r2SCAN gives orthorhombic ScRhIrGa (Pmmm, No. 47) a permittivity at 633 nm (ε1) of 5.6 and a permittivity at 633 nm (ε2) of 19.